Simulation summary

1. La2SnS5 (Pbam), holes: r2SCAN + spin-orbit coupling (remark: The undoped crystal's own electrons and holes change the coefficient by 10 μV/K or more up to 10¹⁸ per cm³ at 300 K, up to 10¹⁹ at 600 K and up to 10²⁰ at 900 K, and the second set's often at heavier doping and lower temperature too. Those values, of which some even have their sign reversed, hang on the gap, and on giving electrons and holes the same relaxation time. r2SCAN usually makes a gap too narrow. HSE06 gives these bands a gap of 0.60 eV) S at carrier concentration 1e+18 cm⁻³ and T = 300 K 438 uV/K, S at carrier concentration 1e+19 cm⁻³ and T = 300 K 324 uV/K, S at carrier concentration 1e+20 cm⁻³ and T = 300 K 146 uV/K, S at carrier concentration 1e+21 cm⁻³ and T = 300 K 44 uV/K
2. NaO4PrTi (P4/nmm), conduction electrons: r2SCAN + spin-orbit coupling S at carrier concentration 1e+18 cm⁻³ and T = 900 K -661 uV/K, S at carrier concentration 1e+19 cm⁻³ and T = 900 K -463 uV/K, S at carrier concentration 1e+20 cm⁻³ and T = 900 K -265 uV/K, S at carrier concentration 1e+21 cm⁻³ and T = 900 K -80 uV/K
3. Ga2NiTe4 (P1): r2SCAN+rVV10 (remark: without LO-TO splitting) top zone-centre optical mode 221 1/cm
4. WSe2 (P-6m2): r2SCAN and r2SCAN+rVV10 ordinary refractive index 3.624, refractive index nc (E ∥ c) 2.105; vs experiment: WSe2 (2H, P63/mmc): refractive index 4.35 (single crystal, in the basal plane, 298 K, long-wavelength limit, interference fringes); WSe2 (P63/mmc): refractive index 4.5
5. CdCu2SeSnTe3 (Cm): HSE06 + spin-orbit coupling intrinsic conductivity per unit relaxation time (σ/τ) along the best-conducting principal axis at T = 300 K 7.5e-05 ×10¹⁸ per Ω m s, intrinsic conductivity per unit relaxation time (σ/τ) along the best-conducting principal axis at T = 600 K 0.029 ×10¹⁸ per Ω m s, intrinsic conductivity per unit relaxation time (σ/τ) along the best-conducting principal axis at T = 900 K 0.28 ×10¹⁸ per Ω m s, σ2/τ (undoped, 300 K) 5.9e-05 ×10¹⁸ per Ω m s, σ2/τ (undoped, 600 K) 0.024 ×10¹⁸ per Ω m s, σ2/τ (undoped, 900 K) 0.23 ×10¹⁸ per Ω m s
6. Gd2O5Re (P4/n): DFT-HSE06 optical dielectric constant 4.79, n 2.19, refractive index anisotropy (Δn) 0.029, normal-incidence reflectance below the band gap 0.139, electronic dipole polarizability 14.0 Å³ per formula unit
7. BaGe (Cmcm): DFT-r2SCAN dν/dP of the highest-wavenumber mode 10.1 cm-1/GPa, mode Grüneisen parameter of the highest-frequency phonon 1.72, minimum phonon Gruneisen parameter with a low-frequency cutoff of 50 cm-1 0.6, bulk modulus 32 GPa
8. C6H4CdN4S2 (P2_1/m), conduction electrons: r2SCAN + spin-orbit coupling (remark: The electrons are so heavy that they may hop rather than move in bands, which the calculation assumes) S at carrier concentration 1e+18 cm⁻³ and T = 900 K -774 uV/K, S at carrier concentration 1e+19 cm⁻³ and T = 900 K -575 uV/K, S at carrier concentration 1e+20 cm⁻³ and T = 900 K -376 uV/K, S at carrier concentration 1e+21 cm⁻³ and T = 900 K -172 uV/K
9. CdTe (P6422): r2SCAN+rVV10 calculated minimum direct band gap 0.79 eV, calculated E_gap with SO coupling 0.55 eV; vs experiment: CdTe (F-43m): band gap 1.45 eV (298 K), band gap 1.56 eV (0 K)
10. BeTe2Zn (R3m): r2SCAN and r2SCAN+rVV10 (remark: signs depend on the cell's orientation) r33 Pockels coefficient -1.92 pm/V, r22 Pockels coefficient 1.20 pm/V, r51 Pockels coefficient 0.83 pm/V, r13 Pockels coefficient 0.69 pm/V
11. Ba2HfSe4 (I4/mmm): r2SCAN and r2SCAN+rVV10 static k value 34.8
12. AsPSnZn (R3m), at 600 kelvin: DFT-r2SCAN lattice heat conductivity 8.8 W m-1 K-1, lattice thermal conductivity κ_pure of isotopically pure material 9.0 W m-1 K-1, lattice thermal conductivity including grain-boundary scattering (100 nm grains) 4.4 W m-1 K-1, lattice component of thermal diffusivity 5.2 mm²/s, constant-volume heat capacity 1.69 MJ/(m³ K), heat-capacity-weighted anharmonic linewidth (% of frequency) 2.1
13. δ-O3W, valence-band holes: r2SCAN + spin-orbit coupling S at carrier concentration 1e+18 cm⁻³ and T = 600 K 819 uV/K, S at carrier concentration 1e+19 cm⁻³ and T = 600 K 621 uV/K, S at carrier concentration 1e+20 cm⁻³ and T = 600 K 423 uV/K, S at carrier concentration 1e+21 cm⁻³ and T = 600 K 231 uV/K
14. O5SiSr3 (P4/ncc): DFT-r2SCAN strongest infrared line wavenumber 900 1/cm, intensity of the strongest IR band 1211 km/mol, total infrared intensity 5529 km/mol, ωLO,max 993 1/cm
15. Ag2GeHgS4 (I-42m), valence-band holes: r2SCAN + spin-orbit coupling (remark: The undoped crystal's own electrons and holes change the coefficient by 10 μV/K or more up to 10¹⁸ per cm³ at 600 K and up to 10¹⁹ at 900 K, and the second set's often at heavier doping and lower temperature too. Those values, of which some even have their sign reversed, hang on the gap, and on giving electrons and holes the same relaxation time. r2SCAN usually makes a gap too narrow. HSE06 gives these bands a gap of 1.22 eV) S at carrier concentration 1e+18 cm⁻³ and T = 900 K -179 uV/K, S at carrier concentration 1e+19 cm⁻³ and T = 900 K 307 uV/K, S at carrier concentration 1e+20 cm⁻³ and T = 900 K 378 uV/K, S at carrier concentration 1e+21 cm⁻³ and T = 900 K 192 uV/K
16. In2O6SnSr (R-3): DFT-r2SCAN phonon cutoff frequency 595 1/cm, maximum ωLO(Γ) 595 1/cm, DOS-weighted average phonon frequency ωav 323 1/cm, ΘD from the first moment of the phonon DOS 620 K, maximum phonon gap 22 1/cm, E_ZPE 60.1 meV per atom